Crystal  Symmetry  Theory  Remark  Density of states within about 0.4 eV of the Fermi level [states/eV per atom]
Sc3C2Sb  #194  MS-B86bl  doubtful: the average over energy may be far from the value at the Fermi level itself, and can even change the other way  0.519